First-principles data

Formula  Case  Method  Remark  Reverse barrier height measured from the adsorbed product state [eV]
Si(100)-(2×1), with one F on each dimer atom  etch step (*Si)SiF3 + H2O(g) → *SiH + SiF3(OH)(g) (H2O breaking the last Si-Si back bond; once the site has reacted with 2 F2), 1.18 nm² cell  HSE06-D3(BJ)//r2SCAN+rVV10  r2SCAN+rVV10 missed its lab check on barriers; a higher saddle may lie on the way; may include the relief of strain in an etched pit; the saddle covers only a later part of the step; the saddle covers only part of the step  1.89